- N dopant on the O site at the 180° (010) domain wall in orthorhombic Pca2_1 HfO₂, with the tetragonal pattern reversed and the polar layers in register, which is locally Pbca, at -2% biaxial strain across the polar axis, charge -1, defect at (0.25, 0.75, 0.25) of the non-polar parent's cell, 3-fold O site, one defect per 52 Å² of wall, wall moving with oxygen crossing the cation plane: PBEsol on r²SCAN+rVV10 geometries (remark: not checked against measurements) barrier to domain-wall motion in the defect-free reference, same wall area 0.724 eV